* rhombohedral CuFeC₂O₆ [R3̄, rhombohedral]: AM05+U largest spin moment on one atom 4.187 μB
* trigonal GaAlCO [P3m1, trigonal]: MACE-MPA-0 (machine-learned potential) (remark: doubtful: it relaxed to a cell whose proportions differ from the given one's by over 8%) bulk modulus 112 GPa
* NbSeS, sheet, on the lattice of MoSeS: PBE density of states within about 0.2 eV of the Fermi level 0.906 states/eV per atom
* MgHgZn2Te4 [P-4m2], -1.5% uniaxial strain along [100]: r²SCAN lowest optical phonon at the zone centre (negative if imaginary) 25.79 cm⁻¹